Computed values

With r2SCAN+rVV10, we obtain for AgCsLa2S4 in Cmcm, No. 63 a cell volume per atom of 28 Å³ per atom.
With DFT-r2SCAN, we obtain for a (11-23)-oriented surface of GeMo3Nb3Sn in R3, No. 146 a surface energy of 2.5 J/m².
With G0W0 with the Bethe-Salpeter equation (from r2SCAN), we obtain for Ca2O8Ti3 in C2/m, No. 12 an energy of the lowest-lying direct excitonic state at the G₀W₀+BSE level of 4.27 eV and a computed electron–hole binding energy counted in the optical gap E_opt of 0.85 eV.
With DFT-r2SCAN, we obtain for InPd2Zr in Fm-3m, No. 225 a rigidity modulus of 36 GPa and a Young's modulus (Y) of 101 GPa.
With DFT-HSE06, we obtain for Cu2In2S5Zn in C2221, No. 20 a frequency of the highest optical mode at Γ calculated with the HSE06 hybrid functional, neglecting LO–TO splitting of 344 1/cm, an integrated molar absorption coefficient of the strongest IR line at the HSE06 level of 460 km/mol per formula unit, a HSE06 total integrated infrared absorption intensity per unit volume of 11.65 km/mol per Å³, a HSE06 intensity of the strongest IR band as a share of the total IR intensity of 19 % and a frequency ω of the mode with the highest IR intensity at the HSE06 level of 233 1/cm.
With r2SCAN, with independent particles, we obtain for Fe3Ir8 in C2/m an optical constant k of the film at 365 nm of 4.06 and a film n at 365 nm of 2.17.
Calculations on BiP2Se6Tl in P21/c, No. 14 with r2SCAN+rVV10 yield a rigidity modulus of 13 GPa and a Young's modulus (Y) of 32 GPa.
With DFT-r2SCAN, we obtain for V6SiC3 in P21/m a density ρ of 5.68 g/cc, a formation energy ΔEcp relative to the most competing phases of 91 meV atom⁻¹, an atomisation energy per atom of 6.10 eV per atom and a density of states at the Fermi level of 0.54 per eV per atom.